Simulation summary

crystal & case & method & remark & stable charge state (E$_{F}$ at VBM of orthorhombic Hf$_{0.5}$Zr$_{0.5}$O$_{2}$) [e] & q$_{stable}$ at E$_{F}$ = E$_{CBM}$ of orthorhombic Hf$_{0.5}$Zr$_{0.5}$O$_{2}$ [e] \\
\hline
O vacancy near the o-Hf$_{0.5}$Zr$_{0.5}$O$_{2}$(100)/a-Al$_{2}$O$_{3}$ interface & 0.7 Å from interface 1 in a-Al$_{2}$O$_{3}$, coordinated by 2 Al and 1 Hf & HISS & one site in one model; shallow levels aren't counted; a lower structure may be missing & 2 & 0.00 \\